First-principles data

Task: estimate the a mean-field microkinetic model on r²SCAN+rVV10//rev-vdW-DF2 (worse than guessing on published processes) result for thermal atomic layer deposition of Rh on the (111) face of rhodium from (η5-cyclopentadienyl)bis(η2-ethene)rhodium and then CH$_{3}$CH(CH$_{3}$)OH (doses: 10 Pa for 2 s then 100 Pa for 10 s, with 5 s purges) (remark: this model missed its lab check; the model has no sink for the precursor's carbon, so any that stays limits growth; the slab's lower magnetic state isn't used; no growth of Rh, with solid C favoured; that may be false, as this functional puts deposition too far uphill).
Answer: net Rh growth per cycle (100 °C) 0.00 atoms/nm², net Rh growth per cycle (200 °C) 0.00 atoms/nm², net Rh growth per cycle (300 °C) 0.00 atoms/nm² and net Rh growth per cycle (400 °C) 0.00 atoms/nm²